| Compound | Symmetry | Case | Functional | Remark | Result |
|---|---|---|---|---|---|
| tetragonal Cd2ZnSSe2(100) surface | I-4m2, no. 119 | 4.2 Å thick | r2SCAN | - | mean distance to the closest neighbouring atom 2.424 Å; film thickness measured between the outermost atomic centers 2.878 Å; shortest interatomic distance d_min 2.368 Å |
| rhombohedral Cu2InAlO4(11-20) surface | R-3m, no. 166 | 7.7 Å thick | RPBE+D3 | - | calculated direct band gap 0.354 eV |
| tetragonal Zr3GeO8 | I-42m, no. 121 | yttrium-on-zirconium substitution (YZr) (8-fold site), 1-in-6 replacement | r2SCAN | doubtful: it includes the strain energy of another functional's geometry | ΔE_sub 2.32 eV |
| tetragonal ordered Mo0.5W0.5O3 | P4mm, no. 99 | - | PBEsol | - | highest zone-center phonon frequency of the computed cell 999.1 cm^-1 |
| tetragonal ordered Ge0.1Si0.9 | I-4m2, no. 119 | - | SevenNet-l3i5 (machine-learned potential) | - | G_Hill 46.39 GPa; aggregate Young's modulus Y (VRH) 118.6 GPa; single-crystal elastic constant C11 156.9 GPa; single-crystal elastic constant C12 46.63 GPa; single-crystal elastic constant C13 64.81 GPa; single-crystal elastic constant C33 136.9 GPa |
| diamond-cubic germanium | - | - | PBE+D3 | doubtful | average DOS within approximately ±0.2 eV of the Fermi level 0.025 states/eV per atom |
| tetragonal AgZr2(001) surface | I4/mmm, no. 139 | 18.2 Å thick | PBE | - | mean distance to the closest neighbouring atom 3.017 Å; film thickness measured between the outermost atomic centers 15.88 Å; shortest interatomic distance d_min 2.995 Å |
| trigonal Co2Al | P-3m1, no. 164 | - | r2SCAN | - | magnetic moment per atom 0.92 μB/atom |